| formula | space group | case | method | result | measured |
|---|---|---|---|---|---|
| LaPdCu4 | R3m | at 6 GPa | GGA-PBEsol | lattice constant a 4.906 Å; lattice constant c 12.80 Å; density 9.323 g/cm³; mean distance to the nearest neighbour 2.583 Å; shortest distance from La to its first shell of neighbours 2.877 Å; longest distance from La to its first shell of neighbours 3.114 Å | - |
| 21R-SiC | - | - | GGA-PBE | lattice constant a 3.095 Å; lattice constant c 53.14 Å; density 3.172 g/cm³; mean distance to the nearest neighbour 1.895 Å; shortest distance from Si to its first shell of neighbours 1.894 Å; longest distance from Si to its first shell of neighbours 1.903 Å | a = 3.073, c = 52.78 Å (21R, 300 K); SiC (6H, 15R and 3C mixture): density 3.22 g/cm³ (ceramic, hot-pressed, mixed polytypes) |
| La2VMoN4 | P-6m2, no. 187 | (0001) in-plane biaxial strain of +1% | GGA-PBEsol | lattice constant a 3.097 Å; lattice constant c 11.80 Å; density 8.149 g/cm³; mean distance to the nearest neighbour 2.220 Å; shortest distance from N to its first shell of neighbours 2.120 Å; longest distance from N to its first shell of neighbours 2.573 Å | - |
| ordered WS1.75Se0.25 | P3m1, no. 156 | at a pressure of 0.5 GPa | PBE+D3(BJ) | lattice constant a 3.164 Å; lattice constant c 24.27 Å; density 8.196 g/cm³; mean distance to the nearest neighbour 2.417 Å; shortest distance from S to its first shell of neighbours 2.401 Å; longest distance from S to its first shell of neighbours 2.409 Å | - |